{"compound": "gaseous IrH(PF3)4", "system": "10 Pa in 100 Pa of N2", "method": "unimolecular rate theory on CCSD(T)//PBE0-D3(BJ)", "remark": "the same calculation in ωB97M-V missed its lab check on main-group rates", "common logarithm of the upper bound to the total one-step unimolecular thermal decomposition rate in s⁻¹ at 100 °C": -2.2, "common logarithm of the upper bound to the total one-step unimolecular thermal decomposition rate in s⁻¹ at 200 °C": 2.6, "common logarithm of the upper bound to the total one-step unimolecular thermal decomposition rate in s⁻¹ at 300 °C": 5.6, "common logarithm of the upper bound to the total one-step unimolecular thermal decomposition rate in s⁻¹ at 400 °C": 6.5, "T at which k_uni,max = 0.01 s⁻¹ (upper bound, all one-step unimolecular decomposition channels) [°C]": 105}
{"compound": "gaseous Al(MeCp)I2", "system": "10 Pa in 100 Pa of N2", "method": "unimolecular rate theory on PBE0-D3(BJ)", "remark": "the same calculation in ωB97M-V missed its lab check on main-group rates", "common logarithm of the upper bound to the total one-step unimolecular thermal decomposition rate in s⁻¹ at 100 °C": -16.4, "common logarithm of the upper bound to the total one-step unimolecular thermal decomposition rate in s⁻¹ at 200 °C": -10.3, "common logarithm of the upper bound to the total one-step unimolecular thermal decomposition rate in s⁻¹ at 300 °C": -6.2, "common logarithm of the upper bound to the total one-step unimolecular thermal decomposition rate in s⁻¹ at 400 °C": -3.4, "T at which k_uni,max = 0.01 s⁻¹ (upper bound, all one-step unimolecular decomposition channels) [°C]": 455}
{"compound": "gaseous Al(EtCp)(CH3)2", "system": "10 Pa in 100 Pa of N2", "method": "unimolecular rate theory on ωB97M(2)//PBE0-D3(BJ)", "remark": "the same calculation in ωB97M-V missed its lab check on main-group rates", "common logarithm of the upper bound to the total one-step unimolecular thermal decomposition rate in s⁻¹ at 100 °C": -11.6, "common logarithm of the upper bound to the total one-step unimolecular thermal decomposition rate in s⁻¹ at 200 °C": -6.3, "common logarithm of the upper bound to the total one-step unimolecular thermal decomposition rate in s⁻¹ at 300 °C": -2.9, "common logarithm of the upper bound to the total one-step unimolecular thermal decomposition rate in s⁻¹ at 400 °C": -0.4, "T at which k_uni,max = 0.01 s⁻¹ (upper bound, all one-step unimolecular decomposition channels) [°C]": 330}
{"compound": "gaseous RhF3", "system": "10 Pa in 100 Pa of N2", "method": "unimolecular rate theory on PBE0-D3(BJ)", "remark": "the same calculation in ωB97M-V missed its lab check on main-group rates", "common logarithm of the upper bound to the total one-step unimolecular thermal decomposition rate in s⁻¹ at 100 °C": -21.2, "common logarithm of the upper bound to the total one-step unimolecular thermal decomposition rate in s⁻¹ at 200 °C": -14.2, "common logarithm of the upper bound to the total one-step unimolecular thermal decomposition rate in s⁻¹ at 300 °C": -9.8, "common logarithm of the upper bound to the total one-step unimolecular thermal decomposition rate in s⁻¹ at 400 °C": -6.8, "T at which k_uni,max = 0.01 s⁻¹ (upper bound, all one-step unimolecular decomposition channels) [°C]": 660}
{"compound": "gaseous SiH3N(C(CH3)(NCH3))(CH3)", "system": "10 Pa in 100 Pa of N2", "method": "unimolecular rate theory on ωB97M(2)//PBE0-D3(BJ)", "remark": "the same calculation in ωB97M-V missed its lab check on main-group rates; faster routes may be missing", "common logarithm of the upper bound to the total one-step unimolecular thermal decomposition rate in s⁻¹ at 100 °C": -20.2, "common logarithm of the upper bound to the total one-step unimolecular thermal decomposition rate in s⁻¹ at 200 °C": -12.1, "common logarithm of the upper bound to the total one-step unimolecular thermal decomposition rate in s⁻¹ at 300 °C": -6.8, "common logarithm of the upper bound to the total one-step unimolecular thermal decomposition rate in s⁻¹ at 400 °C": -3.0, "T at which k_uni,max = 0.01 s⁻¹ (upper bound, all one-step unimolecular decomposition channels) [°C]": 435}
{"compound": "gaseous CH3C(CH2)NCCH2", "system": "10 Pa in 100 Pa of N2", "method": "unimolecular rate theory on PBE0-D3(BJ)", "remark": "the same calculation in ωB97M-V missed its lab check on main-group rates; faster routes may be missing", "common logarithm of the upper bound to the total one-step unimolecular thermal decomposition rate in s⁻¹ at 100 °C": -19.4, "common logarithm of the upper bound to the total one-step unimolecular thermal decomposition rate in s⁻¹ at 200 °C": -11.1, "common logarithm of the upper bound to the total one-step unimolecular thermal decomposition rate in s⁻¹ at 300 °C": -5.8, "common logarithm of the upper bound to the total one-step unimolecular thermal decomposition rate in s⁻¹ at 400 °C": -2.1, "T at which k_uni,max = 0.01 s⁻¹ (upper bound, all one-step unimolecular decomposition channels) [°C]": 405}
{"compound": "gaseous ZnF2", "system": "10 Pa in 100 Pa of N2", "method": "unimolecular rate theory on PBE0-D3(BJ)", "remark": "the same calculation in ωB97M-V missed its lab check on main-group rates", "common logarithm of the upper bound to the total one-step unimolecular thermal decomposition rate in s⁻¹ at 100 °C": -55.6, "common logarithm of the upper bound to the total one-step unimolecular thermal decomposition rate in s⁻¹ at 200 °C": -41.5, "common logarithm of the upper bound to the total one-step unimolecular thermal decomposition rate in s⁻¹ at 300 °C": -32.4, "common logarithm of the upper bound to the total one-step unimolecular thermal decomposition rate in s⁻¹ at 400 °C": -26.1}
{"compound": "gaseous AlFI2", "system": "10 Pa in 100 Pa of N2", "method": "unimolecular rate theory on PBE0-D3(BJ)", "remark": "the same calculation in ωB97M-V missed its lab check on main-group rates", "common logarithm of the upper bound to the total one-step unimolecular thermal decomposition rate in s⁻¹ at 100 °C": -30.9, "common logarithm of the upper bound to the total one-step unimolecular thermal decomposition rate in s⁻¹ at 200 °C": -21.8, "common logarithm of the upper bound to the total one-step unimolecular thermal decomposition rate in s⁻¹ at 300 °C": -16.0, "common logarithm of the upper bound to the total one-step unimolecular thermal decomposition rate in s⁻¹ at 400 °C": -11.9}
{"compound": "gaseous RuOF3", "system": "10 Pa in 100 Pa of N2", "method": "unimolecular rate theory on ωB97M-V//PBE0-D3(BJ)", "remark": "this method missed its lab check on main-group rates; a ground state's spin is unsure", "common logarithm of the upper bound to the total one-step unimolecular thermal decomposition rate in s⁻¹ at 100 °C": -24.1, "common logarithm of the upper bound to the total one-step unimolecular thermal decomposition rate in s⁻¹ at 200 °C": -16.0, "common logarithm of the upper bound to the total one-step unimolecular thermal decomposition rate in s⁻¹ at 300 °C": -10.9, "common logarithm of the upper bound to the total one-step unimolecular thermal decomposition rate in s⁻¹ at 400 °C": -7.4, "T at which k_uni,max = 0.01 s⁻¹ (upper bound, all one-step unimolecular decomposition channels) [°C]": 665}
{"compound": "gaseous WBr3", "system": "10 Pa in 100 Pa of N2", "method": "unimolecular rate theory on ωB97M(2)//PBE0-D3(BJ)", "remark": "the same calculation in ωB97M-V missed its lab check on main-group rates; a ground state's spin is unsure", "common logarithm of the upper bound to the total one-step unimolecular thermal decomposition rate in s⁻¹ at 100 °C": -36.9, "common logarithm of the upper bound to the total one-step unimolecular thermal decomposition rate in s⁻¹ at 200 °C": -26.5, "common logarithm of the upper bound to the total one-step unimolecular thermal decomposition rate in s⁻¹ at 300 °C": -19.7, "common logarithm of the upper bound to the total one-step unimolecular thermal decomposition rate in s⁻¹ at 400 °C": -15.1}
{"compound": "gaseous MoOF", "system": "10 Pa in 100 Pa of N2", "method": "unimolecular rate theory on ωB97M-V//PBE0-D3(BJ)", "remark": "this method missed its lab check on main-group rates", "common logarithm of the upper bound to the total one-step unimolecular thermal decomposition rate in s⁻¹ at 100 °C": -71.7, "common logarithm of the upper bound to the total one-step unimolecular thermal decomposition rate in s⁻¹ at 200 °C": -54.5, "common logarithm of the upper bound to the total one-step unimolecular thermal decomposition rate in s⁻¹ at 300 °C": -43.3, "common logarithm of the upper bound to the total one-step unimolecular thermal decomposition rate in s⁻¹ at 400 °C": -35.5}
{"compound": "gaseous MoO2F", "system": "10 Pa in 100 Pa of N2", "method": "unimolecular rate theory on PBE0-D3(BJ)", "remark": "the same calculation in ωB97M-V missed its lab check on main-group rates", "common logarithm of the upper bound to the total one-step unimolecular thermal decomposition rate in s⁻¹ at 100 °C": -63.6, "common logarithm of the upper bound to the total one-step unimolecular thermal decomposition rate in s⁻¹ at 200 °C": -47.4, "common logarithm of the upper bound to the total one-step unimolecular thermal decomposition rate in s⁻¹ at 300 °C": -36.9, "common logarithm of the upper bound to the total one-step unimolecular thermal decomposition rate in s⁻¹ at 400 °C": -29.6}
{"compound": "gaseous Co(iPr-dad)2", "system": "10 Pa in 100 Pa of N2, iPr-dad: 1,4-diisopropyl-1,4-diazabutadiene", "method": "unimolecular rate theory on r2SCAN-D4//PBE0-D3(BJ)", "remark": "the same calculation in ωB97M-V missed its lab check on main-group rates; faster routes may be missing", "common logarithm of the upper bound to the total one-step unimolecular thermal decomposition rate in s⁻¹ at 100 °C": -8.2, "common logarithm of the upper bound to the total one-step unimolecular thermal decomposition rate in s⁻¹ at 200 °C": -2.3, "common logarithm of the upper bound to the total one-step unimolecular thermal decomposition rate in s⁻¹ at 300 °C": 1.6, "common logarithm of the upper bound to the total one-step unimolecular thermal decomposition rate in s⁻¹ at 400 °C": 4.3, "T at which k_uni,max = 0.01 s⁻¹ (upper bound, all one-step unimolecular decomposition channels) [°C]": 205}
{"compound": "gaseous TaI5", "system": "10 Pa in 100 Pa of N2", "method": "unimolecular rate theory on PBE0-D3(BJ)", "remark": "the same calculation in ωB97M-V missed its lab check on main-group rates", "common logarithm of the upper bound to the total one-step unimolecular thermal decomposition rate in s⁻¹ at 100 °C": -8.9, "common logarithm of the upper bound to the total one-step unimolecular thermal decomposition rate in s⁻¹ at 200 °C": -3.7, "common logarithm of the upper bound to the total one-step unimolecular thermal decomposition rate in s⁻¹ at 300 °C": -0.6, "common logarithm of the upper bound to the total one-step unimolecular thermal decomposition rate in s⁻¹ at 400 °C": 1.3, "T at which k_uni,max = 0.01 s⁻¹ (upper bound, all one-step unimolecular decomposition channels) [°C]": 250}
{"compound": "gaseous TaCl5", "system": "10 Pa in 100 Pa of N2", "method": "unimolecular rate theory on ωB97M-V//PBE0-D3(BJ)", "remark": "this method missed its lab check on main-group rates", "common logarithm of the upper bound to the total one-step unimolecular thermal decomposition rate in s⁻¹ at 100 °C": -30.1, "common logarithm of the upper bound to the total one-step unimolecular thermal decomposition rate in s⁻¹ at 200 °C": -20.1, "common logarithm of the upper bound to the total one-step unimolecular thermal decomposition rate in s⁻¹ at 300 °C": -13.6, "common logarithm of the upper bound to the total one-step unimolecular thermal decomposition rate in s⁻¹ at 400 °C": -9.1, "T at which k_uni,max = 0.01 s⁻¹ (upper bound, all one-step unimolecular decomposition channels) [°C]": 690}
{"compound": "gaseous ZrI4", "system": "10 Pa in 100 Pa of N2", "method": "unimolecular rate theory on ωB97M(2)//PBE0-D3(BJ)", "remark": "the same calculation in ωB97M-V missed its lab check on main-group rates", "common logarithm of the upper bound to the total one-step unimolecular thermal decomposition rate in s⁻¹ at 100 °C": -29.0, "common logarithm of the upper bound to the total one-step unimolecular thermal decomposition rate in s⁻¹ at 200 °C": -19.6, "common logarithm of the upper bound to the total one-step unimolecular thermal decomposition rate in s⁻¹ at 300 °C": -13.7, "common logarithm of the upper bound to the total one-step unimolecular thermal decomposition rate in s⁻¹ at 400 °C": -9.7, "T at which k_uni,max = 0.01 s⁻¹ (upper bound, all one-step unimolecular decomposition channels) [°C]": 770}